First-principles data

## tetragonal (P42/nmc) HfO2:Cr with Cr at a cation-site fraction of 12.5% and compensating V_O at an O-site fraction of 3.12%, zero pressure, one Hf28Cr4O62 SQS
DFT-r2SCAN results
remark: the same calculation in r2SCAN+rVV10 missed its lab check; the tetragonal cell is distorted, and is tetragonal only on average
relative energy (polar Pca2_1 phase = 0): 1.8 meV per formula unit

## HfO2, tetragonal, S.G. P42/nmc, cation sites 3.12% Ba and 3.12% Mo, zero pressure, one Hf30BaMoO64 SQS
DFT (LDA) results
remark: the same calculation in r2SCAN+rVV10 missed its lab check
relative energy (polar Pca2_1 phase = 0): 35.3 meV per formula unit